product complex of the gas-phase ligand exchange Co(tmeda)Cl2 + Zn(C2H5)2 → Co(tmeda)(C2H5)Cl + Zn(C2H5)Cl, quartet; tmeda: tetramethylethylenediamine | ωB97X-D3(BJ) | Co-Cl distance (bond that the reaction breaks): 3.21 Å | Co-Cl Mayer bond order (bond that the reaction breaks): 0.07 | Zn-C distance (bond that the reaction breaks): 2.96 Å | Zn-C Mayer bond order (bond that the reaction breaks): 0.06 | Co-C distance (bond that the reaction forms): 2.01 Å | Co-C Mayer bond order (bond that the reaction forms): 0.94
gas-phase silylation TS for CoCl2 + Si2H6 → Co(SiH3)Cl + SiH3Cl, quartet spin surface | ωB97X-D3(BJ) | Co-Cl distance (breaking bond): 2.35 Å | Co-Cl Mayer bond order (breaking bond): 0.52 | Si-Si distance (breaking bond): 2.66 Å | Si-Si Mayer bond order (breaking bond): 0.45 | Co-Si distance (forming bond): 2.48 Å | Co-Si Mayer bond order (forming bond): 0.58